crystal & case & theory & remark & result \\
\hline
N-decorated O vacancy near the interface of amorphous Al$_2$O$_3$ on amorphous InGaZnO$_4$ & 2.0 Å into the amorphous Al2O3 from interface 1 & DFT-HSE06 & one site in one model; a metastable level; the glass itself may hold the carrier; includes a wider rearrangement of the stack; this method missed its lab check & E(+2/+1) − E$_V$, with E$_V$ of amorphous InGaZnO$_4$ 2.15 eV; E(+1/0) − E$_V$, with E$_V$ of amorphous InGaZnO$_4$ 1.91 eV \\
Mg_Ga with an additional H near the a-SiO$_2$/a-InGaZnO$_4$ interface, model 2 & 3.9 Å into the amorphous InGaZnO4 from interface 1 & HISS & one site in one model; the same calculation in HSE06 missed its lab check & E(+2/0) − E$_V$, with E$_V$ of amorphous InGaZnO$_4$ 1.50 eV \\